Simulation summary

[r²SCAN] HgIn₄P₄S (R3m): r2SCAN electronic dielectric constant = 9.48
[r²SCAN] CdIn2GeN4 (Cmc21): r2SCAN electronic dielectric constant = 7.95